Crystal, Symmetry, System, measured, Method, Remark, Result
rock salt InSb, Fm-3m, -, InSb (F-43m): density 5.77 g/cm³ (300 K), GGA-PBEsol, -, length of lattice vector a 6.037 angstrom; mass density 7.143 g/cc; average distance from each atom to its closest neighbor 3.018 angstrom; average distance from In to its 6 nearest neighbors 3.018 angstrom
SrCaNi4As4, C2/m, "(010) face, 6.1 Å slab", -, GGA-PBEsol, -, average distance from each atom to its closest neighbor 2.436 angstrom; distance between the top and bottom atomic planes of the slab 4.379 angstrom; smallest interatomic separation 2.246 angstrom
InGaSb2, Cm, "(010) face, 8.5 Å slab", -, GGA-PBEsol, -, specific surface energy 0.4 J/m²
WMoGe2Si2, C2/m, "neutral missing molybdenum atom, supercell of 36 atoms", -, GGA-PBEsol, -, mean radial displacement of the defect's first coordination shell (positive outward) -0.043 angstrom; largest displacement of a host atom 0.064 angstrom
Hf4PtCd, C2/m, "(100) face, 22.6 Å slab", -, revPBE, -, DOS near EF (about ±0.2 eV) 0.940 states/eV per atom
OsRuAs4, P2/m, "neutral missing arsenic atom (next to 1 As, 2 Os and 1 Ru), supercell of 24 atoms", -, GGA-PBEsol, doubtful, M_tot per cell 0.326 μB; largest local spin magnetic moment μ_spin 0.031 μB
CdHgSSe, Pmm2, "neutral Se vacancy, 32-atom cell, from the pure elements", -, MACE-MPA-0 (machine-learned potential), -, energy of formation 1.7 eV
GaAlN2, R3m, "(11-20) face, 9.4 Å slab", -, DFT-LDA, -, valence band maximum below the vacuum level 5.9 eV